GLLB-SC gives GeHf2O6 (space group C222, #21) (under an applied pressure of 0.5 GPa) a calculated band gap of 8.46 eV.

GGA-PBEsol gives CdCrSe2 (space group R3m, #160) (-1% [11-20] uniaxial strain) a calculated band gap of 0.00 eV.

HSE03 predicts that a two-dimensional (2D) nanosheet of FeI2 (both in-plane lattice constants changed by -1.2%) has a calculated band gap of 0.00 eV.

GGA-PBE gives C4Ta2WZr (space group Cmmm, #65) a calculated band gap of 0.00 eV.

GGA-PBE gives MnP-type FeP (space group Pnma, #62) (-1% (001) biaxial strain) a calculated band gap of 0.00 eV.

HSE06@PBE gives Ga3InSSe3 (space group P3m1, #156) (+2% (0001) biaxial strain) a calculated band gap of 0.93 eV.

r2SCAN+rVV10 predicts that MoO6W (space group Amm2, #38) (+3% (001) biaxial strain) has a calculated band gap of 0.36 eV.

GW (G₀W₀@PBE) gives AlNbO4 (space group Cmmm, #65) (+0.8% (010) biaxial strain) a calculated band gap of 2.90 eV.

HSE06@PBE predicts that HfSiO4 (space group Cmmm) has a calculated band gap of 3.82 eV. In experiments on HfSiO4 (amorphous), the band gap is 6.0 eV.

r²SCAN gives cubic CsPbBr3 (space group Pm-3m) a calculated band gap of 2.04 eV.

GGA-PBE predicts that LaO6Pb2Ta (space group Amm2, #38) has a calculated band gap of 2.64 eV.

r²SCAN predicts that SiSn (space group P3m1, #156) has a calculated band gap of 0.65 eV.

HSE gives RbMg2AsSe (space group I-4m2) (-1% biaxial strain in the (001) plane) a calculated band gap of 1.42 eV.

HSE06@PBE predicts that AlInSb2 (space group P3m1, #156) (+0.75% [11-20] uniaxial strain) has a calculated band gap of 0.95 eV.

PBE0 predicts that O2Ti (space group P3221, #154) (+1.6% (0001) biaxial strain) has a calculated band gap of 5.57 eV. When unstrained O2Ti (anatase, I41/amd) is measured, the band gap is 3.2 eV.

HSE06@PBE predicts that wurtzite MgTe (space group P63mc) (at 2 GPa) has a calculated band gap of 3.54 eV. Experiment gives MgTe (β, wurtzite, P63mc) at ambient pressure a band gap of 3.49 eV (direct).

RPBE predicts that GeO8Si3 (space group Cmmm, #65) has a calculated band gap of 3.05 eV.

HSEsol predicts that Mg2ZrGeO6 (space group Pmm2) has a calculated band gap of 3.81 eV.

rSCAN gives rock-salt CTi (under an applied pressure of 10 GPa) a calculated band gap of 0.00 eV.

GW (G₀W₀@LDA) gives cubic perovskite BaO3Zr (+2.4% [001] uniaxial strain) a calculated band gap of 4.73 eV. Experiment gives unstrained BaO3Zr (cubic perovskite, Pm-3m) a band gap of 5.33 eV.

r2SCAN+rVV10 gives BBi2Ga (space group P3m1, #156) (+1.6% biaxial strain in (0001), no Poisson relaxation) a calculated band gap of 0.00 eV.

HSE06@PBE predicts that BiNa2NbO6 (space group R3, #146) has a calculated band gap of 2.90 eV.

GGA-PBE predicts that K5NaS3 (space group P-62m, #189) has a calculated band gap of 1.42 eV.

GGA-PBEsol gives SSe2Sn6Te3 (space group C2/m, #12) (+1% (001) biaxial strain) a calculated band gap of 0.00 eV.